When gaseous AlMe(OH) (name: hydroxo(methyl)aluminium) is calculated with binary-encounter-Bethe (BEB) theory on Hartree-Fock orbitals with an ωB97M-V threshold (remark: not checked against measurements), the electron-impact ionization rate constant (Maxwellian EEDF, T_e = 2 eV) is 5.8e-16 m³/s, the electron-impact ionization rate constant (Maxwellian EEDF, T_e = 3 eV) is 3e-15 m³/s, the electron-impact ionization rate constant (Maxwellian EEDF, T_e = 5 eV) is 1.5e-14 m³/s and the electron-impact ionization rate constant (Maxwellian EEDF, T_e = 10 eV) is 6.3e-14 m³/s.
We ran rev-vdW-DF2 on Mo in place of one Si atom 4.4 Å below the Si-terminated tetragonal WSi2(112) surface (remark: this method missed its lab check on pure metals) and found that its substitutional formation energy E_form (Mo supplied by solid molybdenum, Si removed to solid silicon) is 2.05 eV.
When the reaction Ru(tmm)(CO)3 → C7H5O3Ru* + H* (by C-H scission; Ru(tmm)(CO)3 = tricarbonyl(trimethylenemethane)ruthenium) at a full inhibitor layer of aniline (bound by aniline → C6H6N* + ½ H2; 2.0 per nm²) on clean (0001) facet of Co (1.47 nm² cell) is calculated with optB88-vdW//r2SCAN+rVV10 (remark: not checked against measurements; the inhibitors move aside, over an unknown barrier; the top may be a constrained point on the way into the layer), the E_TS − E(separated reactants) is 0.07 eV and the shift of the transition-state energy by the inhibitor, inhibited less uninhibited surface, each at its best site is 2.04 eV.
When the reaction CH2NC* → CHNC* + H* on δ-Ni2Si(100) is calculated with non-spin-polarized r2SCAN+rVV10//rev-vdW-DF2 in VASP (remark: the same calculation in rev-vdW-DF2 missed its lab check; these minima needn't be the lowest), the ΔE‡_fwd relative to the local minimum adjoining the TS on the reactant side is 0.441 eV and the reverse activation energy relative to the adjacent product-side local minimum is 0.266 eV.
We ran HSE06 on r2SCAN geometries on SnO2 (P42/mnm) heavily doped with W to 1.7×10²¹ cm⁻³ (6.25% substitution of Sn) (periodic array of neutral dopants, at the undoped r2SCAN lattice, no spin-orbit coupling) (remark: not checked against measurements; dopant states pin the Fermi level, so the carrier count is an estimate) and found that its folding-corrected conduction band slope dE/dk relative to the undoped band's, at the energy one electron per dopant would fill up to is 0.97, its retained spectral weight (unfolded conduction band, at the level for 1 electron/dopant) is 94 %, its W character of the conduction band at the Fermi level corresponding to one electron per dopant is 1.0 % and its host CB weight on the substitution site before doping (at E_F for one electron per dopant) is 3.3 %.
We ran LAK ΔSCF on r2SCAN geometries on an O atom (neighbours Ga at 1.87 Å (which has 4 O), In at 2.16 Å (5 O), Zn at 2.26 Å (5 O), In at 2.34 Å (5 O); 2.39 Å from the defect) at an O vacancy (charge +2; the missing O was bonded to 3 In and 1 Zn; nearest metals Zn at 1.7 Å, In at 2.2 Å, In at 2.3 Å, Ga at 3.1 Å and Ga at 3.3 Å) in amorphous InGaZnO4 (remark: not checked against measurements; a learned potential made the glass; includes a lasting rearrangement of the glass; without the cell's charged background, about 0.2 eV higher per unit of positive charge) and found that its O 1s BE shift vs. mean O BE of the defect-free film is 0.24 eV.
When the reaction O-H* + Ru(tmm)(CO)3 → O-Ru(CO)3(tmm·H)* (Ru(tmm)(CO)3 = tricarbonyl(trimethylenemethane)ruthenium) at a full inhibitor layer of butylphosphonic acid (bound by BuPO3H2 + OH* → PC4H10O3* + H2O; 5.4 per nm²) on OH-terminated amorphous Al2O3 (7.2 OH nm⁻²) (1.11 nm² cell, gas at 10 Pa) is calculated with transition-state theory on rev-vdW-DF2//r2SCAN+rVV10 (remark: not checked against measurements; a structure isn't fully relaxed; from a constrained structure, not a true saddle; one patch of a glass that a learned potential made; the final products' energy is unknown; the reference layer relaxed to a lower form; the slab has a lower form; with estimated vibrations), the log10 of the site-normalised net rate (s⁻¹) at 150 °C, parallel reactions not considered is -161.1, the log10 of the site-normalised net rate (s⁻¹) at 250 °C, parallel reactions not considered is -130.6 and the log10 of the site-normalised net rate (s⁻¹) at 350 °C, parallel reactions not considered is -109.9.
When CH3 adsorbed on Ir(111) precovered with 1.9 (EtCp) per nm² (1.61 nm² cell) is calculated with rev-vdW-DF2, the closest C(ads)–Ir(surf) contact is 2.12 Å and the adsorbate C–H bond length is 1.10 Å.
We ran ωB97X-D3(BJ) on the gas-phase reaction SiHCl3 + HCl → SiCl4 + H2 and found that its Δ_rS(298 K, 1 bar) is -39.1 J/(mol K) and its reaction zero-point energy change ΔE_ZPE is -9.6 kJ mol⁻¹.
We ran DD-PBE0 on O interstitial in amorphous Ga-Zn-O (Ga:Zn = 5:1) (at a site where it rests at charge 0 as a peroxide ion, with O bonded to Ga at 1.94 Å, Ga at 2.27 Å, and O bonded to Ga at 1.92 Å, Zn at 2.25 Å, Ga at 2.32 Å) (remark: a learned potential made the glass; not checked against measurements, and a related check on crystals missed; a single hole may be bound too weakly; one site in one model) and found that its correlation energy U is 0.12 eV.
We ran r2SCAN+rVV10 on rev-vdW-DF2 geometries on an ordered monolayer of the phosphonic acid C10H6F17O3P (R-PO(OH)2 → RPO3* + H2, R = 1H,1H,2H,2H-perfluorodecyl) on clean Cu(111) single-crystal surface (remark: this kind of calculation missed its lab check) and found that its energetically most favorable coverage on a per-molecule basis (out of 2.6, 3.04 and 3.64) is 3.64 molecules/nm².
We ran r2SCAN+rVV10//rev-vdW-DF2 on BBB adsorbed on Al/Sc-terminated Al3Sc(111) (remark: the same calculation in rev-vdW-DF2 missed its lab check) and found that its formation energy (reference species: BH3(g), H2(g)) is -1.04 eV.